{"compound": "TiTaC2", "space_group": "R-3m, No. 166", "system": "substitutional Cl on the C site (ClC), 1 in 14", "method": "SCAN", "remark": "doubtful: it includes the strain energy of another functional's geometry", "substitution energy E_sub [eV]": 1.91}
{"compound": "IrPtSi2", "space_group": "Pmc21", "system": "(010) surface, 18.1 Å film", "method": "PBEsol", "surface energy [J m-2]": 2.41}
{"compound": "SiGe3H", "system": "2D form, with Cl for the outermost H", "method": "HSE06", "computed lowest direct bandgap [eV]": 0.966}
{"compound": "ordered Ge0.125Si0.875", "space_group": "Amm2, No. 38", "system": "neutral Si monovacancy (VSi) (site 1 of 5), 32-atom cell, Si-rich", "method": "PET-OMAD-S (machine-learned potential)", "formation energy E_f [eV]": 2.87}